DFT results

| Formula | Space group | Method | Remark | ω_max(Γ) [cm^-1] |
|---|---|---|---|---|
| W3Fe5 | P4/mmm, #123 | MACE-MPA-0 (machine-learned potential) | without LO-TO splitting | 205 |